## SnNiSb(0001) [No. 166], slab thickness = 21.1 Å
PBEsol results
specific surface energy: 0.5 J/m^2

## ordered Sc2In0.5Ga0.5N(11-20) [No. 187], slab thickness = 8.0 Å
HSE06 results
calculated E_g: 0.0 eV